Simulation summary

Formula  Case  Method  Remark  Result
hydrogenated amorphous SiCN with 39 atomic percent hydrogen (simulated as Si36N22C28H54)  reaction Si-N + HF → Si-F + H-N of one molecule with one Si-N bond, at one 1.72 Å bond picked as typical, with the attacked Si bonded to 3 N and 1 C, and the leaving N to 1 H and 2 Si at angles of 118° and 128° to the bond, before the molecule comes  r2SCAN+rVV10  the glass is a bond-switching model  Bader charge on the attacked Si atom 3.05 e; q_Bader(leaving N) -1.97 e
porous organosilicate glass (SiCOH) with two methyl groups to three Si (modelled as Si27C18O45H54)  reaction Si-CH3 + H2O → Si-OH + CH4 of one molecule with one Si-CH3 bond, at one 1.84 Å bond picked as typical, with the attacked Si bonded to 3 O and 1 C, and the leaving C to 3 H and 1 Si at angles of 111°, 111° and 112° to the bond, with the molecule beside it, before it reacts  r2SCAN+rVV10  the glass is a bond-switching model  Bader charge on the attacked Si atom 3.17 e; q_Bader(leaving C) -0.74 e; net atomic charge of the molecule's O from Bader analysis -1.28 e; transferred-H Bader charge 0.63 e
a-SiO2  reaction Si-O + HBr → Si-Br + H-O of one molecule with one Si-O bond, product of attack on a representative 1.61 Å Si–O bond, attacked Si initially coordinated by 4 O, leaving O by 2 Si at 158° to that bond  r2SCAN+rVV10  a learned potential made the glass  Bader charge on the attacked Si atom 3.14 e; q_Bader(leaving O) -1.46 e; net atomic charge of the molecule's Br from Bader analysis -0.68 e; transferred-H Bader charge 0.64 e
hydrogenated amorphous silicon carbide (a-SiC:H, 42 at.% H, Si40C44H60 cell)  reaction Si-C + H2O → Si-OH + H-C of one molecule with one Si-C bond, at one 1.91 Å bond picked for a low product, with the attacked Si bonded to 1 H and 3 C, and the leaving C to 1 H and 3 Si at angles of 101°, 103° and 131° to the bond, at the transition state  r2SCAN+rVV10  the glass is a bond-switching model  Bader charge on the attacked Si atom 2.66 e; q_Bader(leaving C) -1.84 e; net atomic charge of the molecule's O from Bader analysis -1.38 e; transferred-H Bader charge 0.65 e
a-Si2N2O  reaction Si-O + H2 → Si-H + H-O of one molecule with one Si-O bond, after reaction at a typical Si–O bond with length 1.6 Å and Si–O–Si angle 145°, attacked Si initially having 3 O and 1 N neighbors, leaving O having 2 Si  r2SCAN+rVV10  a learned potential made the glass; the attacked bond doesn't fully break  Bader charge on the attacked Si atom 3.10 e; q_Bader(leaving O) -1.53 e; Bader charge q of the attacking H from the incoming molecule -0.66 e; transferred-H Bader charge 0.66 e
organosilicate glass (SiCOH) with one methyl group to each Si (modelled as Si22C22O33H66)  reaction Si-O + H2 → Si-H + H-O of one molecule with one Si-O bond, at one 1.63 Å bond picked for a low product, with the attacked Si bonded to 3 O and 1 C, and the leaving O to 2 Si at an angle of 135° to the bond, with the molecule beside it, before it reacts  r2SCAN+rVV10  the glass is a bond-switching model  Bader charge on the attacked Si atom 3.15 e; q_Bader(leaving O) -1.64 e; Bader charge q of the attacking H from the incoming molecule -0.01 e; transferred-H Bader charge 0.01 e
amorphous SiBCN (hydrogen content 8 at.%, cell composition Si28B24N54C8H10)  reaction Si-N + H2O → Si-OH + H-N of one molecule with one Si-N bond, product side, one reacting bond of 1.84 Å picked for a low-energy TS, attacked Si centre bearing 4 N, departing N bearing 3 Si at 108° and 129° to the reacting bond  r2SCAN+rVV10  the glass is a bond-switching model  Bader charge on the attacked Si atom 3.12 e; q_Bader(leaving N) -2.00 e; net atomic charge of the molecule's O from Bader analysis -1.45 e; transferred-H Bader charge 0.45 e
organosilica glass (SiCOH) with Si:CH3 = 3:1 (model composition Si30C10O55H30)  reaction Si-CH3 + H2 → Si-H + CH4 of one molecule with one Si-CH3 bond, bare network before the molecule enters, at one typical 1.83 Å bond between the target Si center with 3 O and 1 C ligands and a leaving C connected to 3 H and 1 Si at 110, 111 and 112 degrees to that bond  r2SCAN+rVV10  the glass is a bond-switching model  Bader charge on the attacked Si atom 3.16 e; q_Bader(leaving C) -0.74 e